Simulation summary

formula & symmetry & theory & remark & result & observed \\
\hline
monoclinic Ga$_3$InN$_4$ & Cm & PET-OMAD-S (machine-learned potential) & - & Hill shear modulus 80.99 GPa; Young's modulus (Voigt–Reuss–Hill average) 208.9 GPa; Γ-point frequency of the computational cell's topmost phonon branch 659.4 1/cm; enthalpy of mixing ΔH$_{mix}$ from the P63mc end members InN and GaN 48.05 meV per atom; VRH Poisson's ratio 0.289; H$_V$ (empirical estimate) 12.23 GPa & - \\
cubic ZnPtRhY & F$\bar{4}$3m & SevenNet-0 (machine-learned potential) & doubtful: the cell is unstable against strain in DFT & Hill shear modulus 1.88 GPa; Young's modulus (Voigt–Reuss–Hill average) 5.61 GPa; C$_{11}$ 130.1 GPa; C$_{12}$ 126.6 GPa; C$_{44}$ 1.96 GPa; VRH Poisson's ratio 0.493 & - \\
La5TiIn2N2 & I4/mmm & PBEsol & - & Hill shear modulus 45.16 GPa; Young's modulus (Voigt–Reuss–Hill average) 113.7 GPa; C$_{11}$ 118.6 GPa; C$_{12}$ 56.94 GPa; C$_{13}$ 52.89 GPa; C$_{33}$ 146.7 GPa & - \\
tetragonal In$_2$Si & I4/mcm & SevenNet-l3i5 (machine-learned potential) & doubtful: it relaxed to a cell whose proportions differ from the given one's by over 8% & Hill shear modulus 5.51 GPa; Young's modulus (Voigt–Reuss–Hill average) 16.00 GPa; C$_{11}$ 62.10 GPa; C$_{12}$ 49.83 GPa; C$_{13}$ 51.23 GPa; C$_{33}$ 56.05 GPa & - \\
Cd2Ge2P3As & C2 & SevenNet-l3i5+D3(BJ) (machine-learned potential) & - & Hill shear modulus 22.65 GPa; Young's modulus (Voigt–Reuss–Hill average) 61.02 GPa; VRH Poisson's ratio 0.347; v$_L$ (polycrystal) 4.468 km/s; polycrystalline transverse sound velocity 2.161 km/s; Debye temperature from elastic constants 254.2 K & - \\
β-silicon carbide & - & PET-OMAD-S (machine-learned potential) & - & Hill shear modulus 173.3 GPa; Young's modulus (Voigt–Reuss–Hill average) 408.7 GPa; energy relative to the P63mc phase -2.91 meV per atom; VRH Poisson's ratio 0.179; H$_V$ (empirical estimate) 26.16 GPa; v$_L$ (polycrystal) 11.74 km/s & shear modulus = 168 GPa (β, ZnS type), Young's modulus = 480 GPa (β, zincblende), Poisson's ratio = 0.21 (beta, polycrystal, 298 K, CVD), Vickers hardness = 2500 kgf/mm², or 24.52 GPa (β, pressureless-sintered dense commercial ceramic), longitudinal speed of sound = 11.2 km/s (cubic) \\
Mg6SnO8 & Fm-3m & PBEsol & - & Hill shear modulus 93.66 GPa; Young's modulus (Voigt–Reuss–Hill average) 226.9 GPa; C$_{11}$ 225.1 GPa; C$_{12}$ 84.08 GPa; C$_{44}$ 113.3 GPa & - \\
monoclinic Bi$_4$Al$_3$In & Cm & PBEsol & - & Hill shear modulus 19.71 GPa; Young's modulus (Voigt–Reuss–Hill average) 50.97 GPa; VRH Poisson's ratio 0.293; v$_L$ (polycrystal) 3.240 km/s; polycrystalline transverse sound velocity 1.753 km/s; Debye temperature from elastic constants 180.9 K & - \\
rhombohedral In$_2$CdSiO$_6$ & R$\bar{3}$ & SevenNet-l3i5 (machine-learned potential) & - & Hill shear modulus 65.05 GPa; Young's modulus (Voigt–Reuss–Hill average) 169.4 GPa; C$_{11}$ 284.1 GPa; C$_{12}$ 134.6 GPa; C$_{13}$ 63.58 GPa; C$_{33}$ 223.4 GPa & - \\
tetragonal AlHg$_2$CuSe$_4$ & I$\bar{4}$2m & PET-OMat-S (machine-learned potential) & - & Hill shear modulus 19.28 GPa; Young's modulus (Voigt–Reuss–Hill average) 51.32 GPa; C$_{11}$ 65.33 GPa; C$_{12}$ 41.12 GPa; C$_{13}$ 43.75 GPa; C$_{33}$ 68.52 GPa & - \\
BaSc2Ag3 & P4/mmm & PET-OMat-S (machine-learned potential) & - & Hill shear modulus 19.93 GPa; Young's modulus (Voigt–Reuss–Hill average) 53.06 GPa; C$_{11}$ 66.43 GPa; C$_{12}$ 44.98 GPa; C$_{13}$ 40.59 GPa; C$_{33}$ 88.67 GPa & - \\
triclinic InZnCsBr$_5$Cl & P1 & PET-OMAD-S (machine-learned potential) & - & Hill shear modulus 5.79 GPa; Young's modulus (Voigt–Reuss–Hill average) 15.44 GPa; Γ-point frequency of the computational cell's topmost phonon branch 237.8 1/cm; enthalpy of mixing ΔH$_{mix}$ from the P312 end members CsZnInCl$_6$ and CsZnInBr$_6$ -0.253 meV per atom; VRH Poisson's ratio 0.333; v$_L$ (polycrystal) 2.430 km/s & - \\
tetragonal Pb$_5$S$_4$Se & I4/mmm & PBEsol & - & Hill shear modulus 32.21 GPa; Young's modulus (Voigt–Reuss–Hill average) 81.62 GPa; C$_{11}$ 99.58 GPa; C$_{12}$ 60.79 GPa; C$_{13}$ 14.79 GPa & - \\
monoclinic La$_4$C$_4$S$_3$O & Cm & MACE-MPA-0+D3(BJ) (machine-learned potential) & - & Hill shear modulus 20.22 GPa; Young's modulus (Voigt–Reuss–Hill average) 55.63 GPa; Γ-point frequency of the computational cell's topmost phonon branch 1821 1/cm; VRH Poisson's ratio 0.375; v$_L$ (polycrystal) 4.639 km/s; polycrystalline transverse sound velocity 2.072 km/s & - \\
TiCoZn & Cmcm & MACE-MPA-0 (machine-learned potential) & - & Hill shear modulus 58.37 GPa; Young's modulus (Voigt–Reuss–Hill average) 155.5 GPa; VRH Poisson's ratio 0.332; v$_L$ (polycrystal) 5.747 km/s; polycrystalline transverse sound velocity 2.883 km/s; Debye temperature from elastic constants 403.6 K & - \\
LaNi3Cu2 & Cmmm & MACE-MPA-0 (machine-learned potential) & - & Hill shear modulus 47.10 GPa; Young's modulus (Voigt–Reuss–Hill average) 123.4 GPa; VRH Poisson's ratio 0.310; v$_L$ (polycrystal) 4.570 km/s; polycrystalline transverse sound velocity 2.398 km/s; Debye temperature from elastic constants 324.2 K & LaNi3Cu2 (Haucke compound, P6/mmm): Debye temperature = 349.3 K (polycrystal, calorimetric, low-temperature calorimetry) \\
monoclinic La$_3$H$_3$I$_2$ClBr$_3$ & Cm & PET-OMat-S+D3(BJ) (machine-learned potential) & - & Hill shear modulus 14.76 GPa; Young's modulus (Voigt–Reuss–Hill average) 36.67 GPa; VRH Poisson's ratio 0.242 & - \\
rhombohedral Si$_5$Ge$_3$Sn$_2$ & R3m & PET-OMat-S (machine-learned potential) & - & Hill shear modulus 39.49 GPa; Young's modulus (Voigt–Reuss–Hill average) 97.61 GPa; C$_{11}$ 118.0 GPa; C$_{12}$ 33.05 GPa; C$_{13}$ 30.47 GPa; C$_{33}$ 130.7 GPa & - \\
triclinic Sc$_2$Si$_4$O$_{11}$ & P$\bar{1}$ & MACE-MPA-0+D3(BJ) (machine-learned potential) & - & Hill shear modulus 33.06 GPa; Young's modulus (Voigt–Reuss–Hill average) 86.62 GPa; VRH Poisson's ratio 0.310 & - \\
K4PdPtS4 & Cm & PET-OMat-S (machine-learned potential) & - & Hill shear modulus 13.33 GPa; Young's modulus (Voigt–Reuss–Hill average) 35.25 GPa; Γ-point frequency of the computational cell's topmost phonon branch 335.6 1/cm; VRH Poisson's ratio 0.323; v$_L$ (polycrystal) 3.660 km/s; polycrystalline transverse sound velocity 1.873 km/s & - \\
SrPb3S4 & Cmmm & PBEsol & - & Hill shear modulus 31.36 GPa; Young's modulus (Voigt–Reuss–Hill average) 79.81 GPa; VRH Poisson's ratio 0.272; v$_L$ (polycrystal) 3.873 km/s; polycrystalline transverse sound velocity 2.167 km/s & - \\
orthorhombic VTaN$_2$ & Pmma & MACE-MPA-0 (machine-learned potential) & - & Hill shear modulus 131.9 GPa; Young's modulus (Voigt–Reuss–Hill average) 346.3 GPa; VRH Poisson's ratio 0.313; v$_L$ (polycrystal) 6.692 km/s; polycrystalline transverse sound velocity 3.493 km/s; Debye temperature from elastic constants 540.4 K & - \\
La3Au3Sb2AsH3 & R3 & PET-MAD-S 1.6 (machine-learned potential) & - & Hill shear modulus 29.09 GPa; Young's modulus (Voigt–Reuss–Hill average) 76.70 GPa; Γ-point frequency of the computational cell's topmost phonon branch 1195 1/cm; enthalpy of mixing ΔH$_{mix}$ from the P3m1 end members LaAuAsH and LaAuSbH 3.814 meV per atom; VRH Poisson's ratio 0.318; v$_L$ (polycrystal) 3.465 km/s & - \\
cubic magnesium iron hydride & Fm$\bar{3}$m & PET-OMAD-S (machine-learned potential) & - & Hill shear modulus 62.41 GPa; Young's modulus (Voigt–Reuss–Hill average) 147.6 GPa; C$_{11}$ 172.0 GPa; C$_{12}$ 30.18 GPa; C$_{44}$ 57.31 GPa; VRH Poisson's ratio 0.182 & - \\
monoclinic SnThTl$_2$S$_4$ & P2/m & PET-MAD-S 1.6 (machine-learned potential) & - & Hill shear modulus 20.49 GPa; Young's modulus (Voigt–Reuss–Hill average) 52.56 GPa; VRH Poisson's ratio 0.282; v$_L$ (polycrystal) 3.209 km/s; polycrystalline transverse sound velocity 1.767 km/s; Debye temperature from elastic constants 192.9 K & - \\
hexagonal Fe$_6$BGe$_2$ & P$\bar{6}$2m & MACE-MPA-0 (machine-learned potential) & - & Hill shear modulus 67.99 GPa; Young's modulus (Voigt–Reuss–Hill average) 178.2 GPa; C$_{11}$ 224.8 GPa; C$_{12}$ 113.9 GPa; C$_{13}$ 128.2 GPa; C$_{33}$ 221.3 GPa & - \\
rhombohedral In$_3$B$_2$AsSb$_4$ & R3m & PET-OMAD-S (machine-learned potential) & doubtful: the cell isn't fully relaxed & Hill shear modulus 9.85 GPa; Young's modulus (Voigt–Reuss–Hill average) 27.91 GPa; C$_{11}$ 75.14 GPa; C$_{12}$ 37.77 GPa; C$_{13}$ 40.14 GPa; C$_{33}$ 128.4 GPa & - \\
monoclinic Nb$_5$Hf & C2/m & PET-MAD-S 1.6 (machine-learned potential) & - & Hill shear modulus 25.56 GPa; Young's modulus (Voigt–Reuss–Hill average) 71.50 GPa; VRH Poisson's ratio 0.399; v$_L$ (polycrystal) 4.005 km/s; polycrystalline transverse sound velocity 1.644 km/s; Debye temperature from elastic constants 208.3 K & - \\
tetragonal Li$_4$Cs$_2$BrCl$_5$ & I$\bar{4}$2m & PBEsol & - & Hill shear modulus 10.38 GPa; Young's modulus (Voigt–Reuss–Hill average) 26.91 GPa; Γ-point frequency of the computational cell's topmost phonon branch 396.5 1/cm; enthalpy of mixing ΔH$_{mix}$ from the P$\bar{4}$m2 end members CsLi$_2$Br$_3$ and CsLi$_2$Cl$_3$ 7.318 meV per atom; VRH Poisson's ratio 0.297; v$_L$ (polycrystal) 3.451 km/s & - \\
CoRh3As4 & Pm & PET-OMat-S (machine-learned potential) & - & Hill shear modulus 58.73 GPa; Young's modulus (Voigt–Reuss–Hill average) 156.2 GPa; Γ-point frequency of the computational cell's topmost phonon branch 269.4 1/cm; enthalpy of mixing ΔH$_{mix}$ from the Pnma end members RhAs and CoAs 15.12 meV per atom; VRH Poisson's ratio 0.330; v$_L$ (polycrystal) 5.068 km/s & - \\
monoclinic Sc$_2$Ca$_2$O$_5$ & C2/m & PBEsol & - & Hill shear modulus 68.74 GPa; Young's modulus (Voigt–Reuss–Hill average) 177.7 GPa; VRH Poisson's ratio 0.292; v$_L$ (polycrystal) 8.024 km/s; polycrystalline transverse sound velocity 4.346 km/s & - \\
cubic Rh$_2$Nb & Fd$\bar{3}$m & MACE-MPA-0 (machine-learned potential) & - & Hill shear modulus 88.13 GPa; Young's modulus (Voigt–Reuss–Hill average) 231.8 GPa; C$_{11}$ 290.3 GPa; C$_{12}$ 168.0 GPa; C$_{44}$ 112.6 GPa; VRH Poisson's ratio 0.315 & - \\